We ran r2SCAN on BaZrWO₆ (P3̄1c, no. 163) and found that its position of the strongest infrared absorption band is 416 cm⁻¹, its maximum IR mode intensity is 4021 km/mol, its total IR intensity is 9973 km/mol and its largest ωLO among the polar modes is 717 cm⁻¹.